Calculated properties

According to r2SCAN+SOC, Ca6Ag16N (Im-3m) has a DOS within ~0.4 eV of EF of 0.355 states/eV per atom.
At the HSE06 hybrid DFT level, a (11-20) film of NbRuCo (about 8 Å thick, with Al for the outermost Co) shows a theoretical bandgap energy of 0.00 eV.
According to DFT (PBEsol), F substituting for O (site 7 of 8) in LaCuW2O8 (P-1) (1 in 16) has a total magnetic moment per cell of 1 Bohr magnetons and a maximum atom-resolved spin moment of 0.235 Bohr magnetons.
According to HSE06 hybrid DFT, the (11-20) surface plane of intermetallic PdNi3 (R-3m, No. 166) (3.9 Å thin film) has a theoretical bandgap energy of 0.00 eV.
At the r2SCAN+D3(BJ) level, a neutral Ba vacancy defect (Vac_Ba) in barium yttrium oxide (Fd-3m, No. 227) (cell size N_atoms = 28) shows a total magnetic moment per cell of 2 Bohr magnetons and a maximum atom-resolved spin moment of 0.470 Bohr magnetons.
According to Hartree-Fock, Mg2C3 (Pnnm) has a G_Hill of 59.18 GPa, a Young's modulus E in the Hill approximation of 146.8 GPa, a Poisson's ratio (Hill) of 0.240, a vL (polycrystal) of 8.935 km s⁻¹, a speed of sound (shear waves, polycrystal) of 5.225 km s⁻¹ and a Debye temperature from elastic constants of 734.2 K.
At the DFT-LDA level, intermetallic Pd9ZnBi2 (P4/mmm, No. 123) shows a ΔEf of -0.29 eV atom⁻¹.
According to OFR2, a Pb substitutional on Sn (Pb_Sn) in intermetallic Pd7Sn (Fm-3m, No. 225) (1-in-4 replacement) has a substitution energy E_sub of 0.90 eV.
According to HSE06 hybrid DFT, the (100) surface plane of calcium palladium gallium germanide (CaPdGa2Ge) (I4mm, No. 107) (6.2 Å thin film) (remark: doubtful: it includes the strain energy of another functional's geometry) has a surface energy per unit area of 0.96 J/m².
According to LC-ωPBE, intermetallic Li2BaSrBi2 (C2/m, No. 12) has a G_Hill of 27.74 GPa, a Young's modulus E in the Hill approximation of 65.41 GPa, a Poisson's ratio (Hill) of 0.179, a vL (polycrystal) of 3.451 km s⁻¹, a speed of sound (shear waves, polycrystal) of 2.158 km s⁻¹ and a Debye temperature from elastic constants of 226.5 K.
According to PET-OMat-S (machine-learned potential), the (110) surface plane of D03 Fe3Ge (8.0 Å thin film) has a surface energy per unit area of 1.76 J/m².
According to HSE06 hybrid DFT, the (010) surface of SiGe (P21/m) (3.9 Å film, hydrogen-capped) has a centre-to-centre vertical distance between the film's highest and lowest atoms other than hydrogen of 1.978 Å and a minimum interatomic distance excluding H atoms of 2.341 Å.